PdCo2Si6 (P-3m1), (10-10) surface, 6.5 Å film; PBEsol; density of states within about 0.2 eV of the Fermi level: 0.479 states/eV per atom
3R-tantalum disulfide (R3m, rhombohedral), two-dimensional (2D) nanosheet, 1 layer; LDA; density of states within about 0.2 eV of the Fermi level: 0.728 states/eV per atom
intermetallic Mo₃Ru₃Co (R3m, rhombohedral); PBEsol; density of states within about 0.2 eV of the Fermi level: 1.153 states/eV per atom; spin polarisation near the Fermi level: -11.74 %; largest spin moment on one atom: 0.796 μB
(010) TiNb₂CN₂ surface (Imm2, orthorhombic), 8.7 Å film; optB88-vdW; density of states within about 0.2 eV of the Fermi level: 0.470 states/eV per atom
Li2AuP (P63/mmc), (0001) surface, 7.8 Å film; PBEsol; density of states within about 0.2 eV of the Fermi level: 0.089 states/eV per atom
(110) intermetallic FePt₂Hg surface (P4/mmm, tetragonal), 6.1 Å film; PBE; density of states within about 0.2 eV of the Fermi level: 0.701 states/eV per atom; spin polarisation near the Fermi level: -57.80 %
TaMoSe4 (Cm), sheet, 2 layers; PBE+D3(BJ); density of states within about 0.2 eV of the Fermi level: 0.595 states/eV per atom
LiTiO2 (P4/mmm), (110) surface, 8.4 Å film; PBEsol; density of states within about 0.2 eV of the Fermi level: 0.257 states/eV per atom
intermetallic Fe₄Ni (C2/m, monoclinic); PBEsol; density of states within about 0.2 eV of the Fermi level: 1.121 states/eV per atom; spin polarisation near the Fermi level: -16.89 %; largest spin moment on one atom: 2.401 μB
molybdenum (Mo), (001)-oriented surface, 9.4 Å film; r2SCAN+rVV10; density of states within about 0.2 eV of the Fermi level: 0.975 states/eV per atom
TaNb₂CN₂ (Imm2, orthorhombic); r2SCAN; density of states within about 0.2 eV of the Fermi level: 0.264 states/eV per atom
TaWO₄ (tantalum tungsten oxide) (Cmmm, orthorhombic), (010)-oriented surface, 7.1 Å film; PBE; density of states within about 0.2 eV of the Fermi level: 0.400 states/eV per atom